DFT results

## trigonal Se2 Te1 Zn3 [#156], neutral interstitial Cu atom, 24-atom cell
HSE06 hybrid DFT results
remark: doubtful
net spin moment of the cell: 0.000 μB
largest spin moment on one atom: 0.000 μB

## orthorhombic Ca1 Rh1 Sn2 [#63], (001) surface plane, 7.5 Å film
SCAN+rVV10 results
remark: doubtful
density of states within about 0.2 eV of the Fermi level: 0.452 states/eV per atom